DFT results

With DFT-LDA, we obtain for a neutral As-on-P antisite in In6PAs5 (R3) (48-atom cell, from the pure elements) (remark: doubtful: it includes the strain energy of another functional's geometry) a formation energy of -0.06 eV. With r2SCAN+D3(BJ), we obtain for the neutral indium vacancy (site 3 of 8) in In<sub>8</sub>Te<sub>3</sub>Se<sub>4</sub>S (P3m1) (48-atom supercell, elemental reference states) a formation energy of 3.29 eV. With MACE-MPA-0 (machine-learned potential), we obtain for the neutral bromine vacancy (site 3 of 3) in Sr<sub>4</sub>BiBr<sub>5</sub> (C2/m) (30-atom supercell, elemental reference states) a formation energy of 3.67 eV. Calculations on the neutral yttrium vacancy in YRhBi<sub>2</sub> (P4/nmm) (32-atom supercell, elemental reference states) with BEEF-vdW (remark: doubtful: it includes the strain energy of another functional's geometry) yield a formation energy of 2.47 eV.